DD-PBE0 on HSE06 geometries predicts that a Se substitutional on O (SeO) in baddeleyite (zirconium dioxide) (charge +1, spin 1/2, on the O site with 3 Zr at a mean 2.09 Å, about C1 symmetry, nucleus: Zr with 6 O at 2.05 to 2.28 Å and 1 Se at 2.54 Å, 2.54 Å from the atom with the most spin) (remark: this charge is never the stable one; the isotropic part lacks core polarization) has a Zr-91 spin-dipolar hyperfine constant A<sub>dip</sub> (A∥ = A<sub>iso</sub> + 2A_dip) of -4.89 MHz.

HSE06 predicts that the Ti-Al pair (TiHf–AlHf) in HZO (space group Pc, monoclinic) (polar orthorhombic phase, Hf and Zr in alternate (001) planes, charge 0, spin 1/2, about C1 symmetry, nucleus: Zr with 7 O at 2.05 to 2.34 Å, 3.57 Å from the atom with the most spin) (remark: a lower, rearranged state exists; the isotropic part lacks core polarization) has a Zr-91 spin-dipolar hyperfine constant A<sub>dip</sub> (A∥ = A<sub>iso</sub> + 2A_dip) of -0.38 MHz.